{"formula": "F occupying the oxygen site in underdense a-InGaZnO₄ (ρ = 5.24 g cm⁻³)", "case": "site bonds in the undoped host: Ga–O 1.83 Å, Zn–O 1.98 Å, In–O 2.05 Å, EF = E_VBM + Eg, atomic references ½F₂ and ½O₂", "xc": "HSE06 (relaxed in HSE06)", "remark": "a learned potential made the glass; not checked against measurements; one site in one model", "defect formation energy, q = +1 [eV]": -0.68}
{"formula": "molecular O₂ interstitial defect in amorphous GaZnO (Ga/Zn = 1/2)", "case": "at a void-edge site hosting molecular O₂ (S = 1) at q = 0, neither O coordinated to a metal, EF = EC, O₂ gas reference", "xc": "r2SCAN", "remark": "a learned potential made the glass; not checked against measurements, and a related check on crystals missed; without dispersion; one site in one model; includes a lasting rearrangement of the glass", "defect formation energy, q = -1 [eV]": 0.40}
{"formula": "SiH₂F adsorbed on the (110) facet of tetragonal-phase MoSi₂ terminated by molybdenum and silicon", "xc": "r²SCAN+rVV10//rev-vdW-DF2", "remark": "the same calculation in rev-vdW-DF2 missed its lab check", "formation energy E_f with respect to gaseous HF, SiH₄ and H₂ [eV]": -2.34}
{"formula": "Ir adatom bearing a cyclic C(CHCH₃)CHCHCHCH ligand on Ir(111)", "xc": "rev-vdW-DF2", "remark": "this method missed its lab check", "formation energy E_f with respect to solid iridium and gaseous CH₄ and H₂ [eV]": 6.46}
{"formula": "Ru(hfac)(CO) adsorbed on Ru(0001)", "case": "hfac: hexafluoroacetylacetonate", "xc": "r²SCAN+rVV10//rev-vdW-DF2", "remark": "the same calculation in rev-vdW-DF2 missed its lab check", "E_form (ref. Ru(s), CH₄(g), H₂O(g), HF(g), H₂(g)) [eV]": 10.24}
{"formula": "Al(acac)(CH₃)/Rh(111)", "case": "acac: acetylacetonate", "xc": "optB88-vdW//rev-vdW-DF2", "remark": "the same calculation in rev-vdW-DF2 missed its lab check", "formation energy w.r.t. Al(s) + CH₄(g) + H₂O(g) + H₂(g) [eV]": 1.47}
{"formula": "SiHI adsorbed on Si/Ti-terminated Ti5Si3(0001)", "xc": "optB88-vdW//rev-vdW-DF2", "remark": "the same calculation in rev-vdW-DF2 missed its lab check; the program warned about an electronic state", "formation energy E_f with respect to gaseous SiH₄, HI and H₂ [eV]": -2.73}
{"formula": "O interstitial in 4:2:3 (In:Ga:Zn) amorphous In-Ga-Zn oxide", "case": "at a site where it rests at charge 0 as a peroxide ion, with O bonded to Ga at 1.96 Å, In at 2.19 Å, and O bonded to In at 2.09 Å, Zn at 2.19 Å, In at 2.64 Å, Fermi level at the conduction band minimum, against ½O2", "xc": "HISS", "remark": "a learned potential made the glass; not checked against measurements, and a related check on crystals missed; one site in one model", "defect formation energy, q = 0 [eV]": 1.16}
{"formula": "Mo((CH3)3CN)(N(CH3)2)2 adsorbed on Mo(321)", "xc": "r²SCAN+rVV10//rev-vdW-DF2", "remark": "the same calculation in rev-vdW-DF2 missed its lab check", "formation energy w.r.t. Mo(s) + CH₄(g) + NH₃(g) + H₂(g) [eV]": 3.46}
{"formula": "CHC adsorbed on N-terminated ε-TaN(10-11)", "xc": "RPBE//rev-vdW-DF2", "remark": "the same calculation in rev-vdW-DF2 missed its lab check", "energy of formation from CH₄(g) and H₂(g) [eV]": 2.59}
{"formula": "O interstitial in 2:1:2 (In:Ga:Zn) amorphous In-Ga-Zn oxide", "case": "where the defect of charge 0 is a peroxide species, first O coordinated to Zn at 2.00 Å and In at 2.14 Å, second to Zn at 1.93 Å and In at 2.27 Å, EF at the bottom of the conduction band, with respect to 1/2 O₂", "xc": "DD-PBE0", "remark": "a learned potential made the glass; not checked against measurements, and a related check on crystals missed; one site in one model", "defect formation energy, q = 0 [eV]": 0.63, "defect formation energy, q = -2 [eV]": -0.80}
{"formula": "interstitial O in amorphous In-Ga-Zn oxide (In:Ga:Zn = 1:2:1)", "case": "at a site where it rests at charge 0 as a peroxide ion, with O bonded to In at 2.11 Å, Zn at 2.11 Å, and O bonded to Ga at 1.85 Å, In at 2.32 Å, Fermi level at the conduction band minimum, against ½O2", "xc": "r2SCAN", "remark": "a learned potential made the glass; not checked against measurements, and a related check on crystals missed; a single hole may be bound too weakly; one site in one model", "defect formation energy, q = -1 [eV]": 0.11}